Simulation summary

When In$_{2}$Mg$_{2}$Se$_{5}$ [P$\bar{3}$m1, trigonal] is calculated with HSE06+D3(BJ), the calculated VBM–CBM gap is 1.51 eV.

We ran HSE03 on ZrHfC [Pmn2$_{1}$, orthorhombic] (lattice fixed to that of HfTiC) and found that its calculated VBM–CBM gap is 0.00 eV.

When BiAl2CuSe2 [I-4m2, #119] is calculated with PBEsol, the calculated VBM–CBM gap is 0.00 eV.

When WK$_{2}$O$_{2}$F$_{4}$ [C2/m, monoclinic] is calculated with r2SCAN0+SOC, the calculated VBM–CBM gap is 5.32 eV.

We ran LAK on SnGaSb [P$\bar{3}$m1, trigonal] (uniaxial strain ε = -1.5% along [1$\bar{1}$00]) and found that its calculated VBM–CBM gap is 0.00 eV.

When TaLaCa$_{2}$O$_{6}$ [C2/m, monoclinic] is calculated with HISS, the calculated VBM–CBM gap is 5.69 eV.

When TiSi$_{2}$C$_{3}$ [I$\bar{4}$m2, tetragonal] (uniaxial strain ε = +1.5% along [001]) is calculated with mBJ, the calculated VBM–CBM gap is 1.68 eV.

When Mg2HfZrN4 [P2/m] is calculated with HSE06, the calculated VBM–CBM gap is 2.12 eV.